According to rev-vdW-DF2//r²SCAN+rVV10, the reaction BCl3(g) → BCl2* + Cl* (dissociative adsorption) at two bonded surface atoms (bare Ge and bare Ge) on otherwise hydrogen-covered germanium (110) surface (1.36 nm² supercell) (remark: not checked against measurements) has an adsorption energy before reaction (negative if bound) of -0.32 eV and a reaction energy (from the separated reactants to the product) of -1.08 eV.

At the HSE06-D3(BJ)//r²SCAN+rVV10 level, the etch step (*Si)(*SiH)2Si• + C2F6(g) → (*Si)(*SiH)2SiF + CF3(CF2)(g) (the dangling bond taking F from C2F6) on Si(110), with one H on each top Si atom (1.25 nm² cell) (remark: not checked against measurements) shows an adsorption energy before reaction (negative if bound) of -0.16 eV, a reaction energy (from the separated reactants to the separated products) of -0.35 eV, a reaction energy (from the separated reactants to the adsorbed products, before desorption) of -0.55 eV and a desorption energy of the gaseous product of 0.20 eV.

According to rev-vdW-DF2//r²SCAN+rVV10, the etch step (*Ge)2(*GeCl)SiCl + Cl(g) → (*Ge)2SiCl2 + *GeCl• (Cl• breaking the Si-Ge dimer bond, from the Si side) on Si0.5Ge0.5(100)-(2×1) surface, each dimer atom capped by one Cl (starting geometry around one Si atom: Si-Cl bond of 2.04 Å, Si-Ge bonds of 2.38, 2.39 and 2.46 Å, in a cell of 1.22 nm²) (remark: not checked against measurements; one random arrangement of the alloy; without the halogen atom's spin-orbit coupling) has an adsorption energy before reaction (negative if bound) of -0.37 eV and a reaction energy (from the separated reactants to the product) of -1.88 eV.

At the ωB97M-V//r²SCAN+rVV10 level, the etch step (*N)HfF3 + HCl(g) → *NH + HfClF3(g) (HCl breaking the last Hf-N back bond; once the site has reacted with 2 HF; Hf in place of the reacting Si atom; the site also has a dative bond to *NH2) on β-Si3N4(0001) with 6.0 NH2 and 6.0 NH per nm² (1.50 nm² cell) (remark: not checked against measurements; a proton is already shared or passed in the adsorbed state) shows an adsorption energy before reaction (negative if bound) of -1.02 eV.

At the r²SCAN+rVV10 level, the ligand transfer O* + COCl2 → O-COCl* + Cl*, which hands Cl to a top Al atom (originally bonded to 3 O) on clean surface of amorphous Al2O3 (1.11 nm² supercell) (remark: not checked against measurements; one patch of a glass that a learned potential made) shows an adsorption energy before reaction (negative if bound) of -1.56 eV and a reaction energy (from the separated reactants to the product, at the best site found) of -2.97 eV.

At the RPBE//r²SCAN+rVV10 level, the reaction O-H* + In(acac)3 → O-In(acac)2* + Hacac (first ligand exchange) on hydroxylated wurtzite ZnO(0001) with 5.6 bridging OH/nm² (1.08 nm² supercell) (remark: not checked against measurements; a bond of the adsorbed molecule has already changed; the polar slab has an unscreened field) shows an adsorption energy before reaction (negative if bound) of 0.85 eV.

According to r²SCAN+rVV10, the reaction N-Ta(NMe2)4* + H → N-Ta(NMe2)3(NMeCH2)* + H2 (hydrogen abstraction by a radical; following N-H* + Ta(NMe2)5 → N-Ta(NMe2)4* + HNMe2; the grafted Ta is bonded to one N of the surface) on θ-phase TaN(0001) with one monolayer of NH occupying the lattice sites of the next N layer (0.89 nm² supercell) (remark: not checked against measurements; its electronic state is in doubt) has an adsorption energy before reaction (negative if bound) of -0.13 eV, a reaction energy (from the separated reactants to the separated products) of -0.84 eV, a reaction energy (from the separated reactants to the adsorbed products, before desorption) of -0.90 eV and a desorption energy of the gaseous product of 0.06 eV.

At the rev-vdW-DF2//r²SCAN+rVV10 level, the reaction PH3(g) + CH3* → PH2* + CH4(g) (exchange with a surface group; the molecule's H atom bonds to the surface group's C atom, and the rest of the molecule stays on the surface) at a surface In atom on InSb (110) surface, otherwise clean (adjacent Sb-H group, surface supercell of 1.80 nm²) (remark: not checked against measurements) shows an adsorption energy before reaction (negative if bound) of -0.56 eV, a reaction energy (from the separated reactants to the separated products) of -0.71 eV, a reaction energy (from the separated reactants to the adsorbed products, before desorption) of -0.88 eV and a desorption energy of the gaseous product of 0.17 eV.

According to ωB97M-V//r²SCAN+rVV10, the ligand transfer F* + Al(C2H5)3 → C2H5* + AlF(C2H5)2, which hands C2H5 to a top Mg atom (originally bonded to 5 F) on MgF2(110) slab (1.58 nm² supercell) (remark: not checked against measurements) has an adsorption energy before reaction (negative if bound) of -1.83 eV, a reaction energy (from the separated reactants to the separated products) of 1.64 eV, a reaction energy (from the separated reactants to the adsorbed products, before desorption) of -1.11 eV, a desorption energy of the gaseous product of 2.75 eV and a reaction energy (from the separated reactants to the separated products, in the surface's lowest form found) of 1.37 eV.

According to rev-vdW-DF2//r²SCAN+rVV10, the reaction O-H* + SiH2(NEt2)2 → O-SiH2(NEt2)* + HNEt2 (first ligand exchange) on m-ZrO2(-111) carrying 2.3 terminal OH/nm², 2.3 bridging OH/nm² and 2.3 H2O/nm² (1.33 nm² supercell) (remark: not checked against measurements) has an adsorption energy before reaction (negative if bound) of -0.90 eV, a reaction energy (from the separated reactants to the separated products) of -0.83 eV, a reaction energy (from the separated reactants to the separated products, at the best site found) of -1.06 eV, a reaction energy (from the separated reactants to the adsorbed products, before desorption) of -1.20 eV and a desorption energy of the gaseous product of 0.37 eV.

According to ωB97M-V//r²SCAN+rVV10, the ligand transfer F* + TiCl4 → Cl* + TiFCl3, which hands Cl to a top Cd atom (originally bonded to 7 F) on CdF2(111) slab (1.50 nm² supercell) (remark: not checked against measurements) has an adsorption energy before reaction (negative if bound) of -1.55 eV, a reaction energy (from the separated reactants to the separated products) of -1.00 eV, a reaction energy (from the separated reactants to the adsorbed products, before desorption) of -2.13 eV and a desorption energy of the gaseous product of 1.12 eV.

According to ωB97M-V//r²SCAN+rVV10, the ligand transfer F* + SOCl2 → Cl* + SOFCl, which hands Cl to a top Li atom (originally bonded to 5 F) on LiF(100) (1.18 nm² cell) (remark: not checked against measurements) has an adsorption energy before reaction (negative if bound) of -0.41 eV, a reaction energy (from the separated reactants to the separated products) of 0.10 eV, a reaction energy (from the separated reactants to the adsorbed products, before desorption) of -0.34 eV and a desorption energy of the gaseous product of 0.44 eV.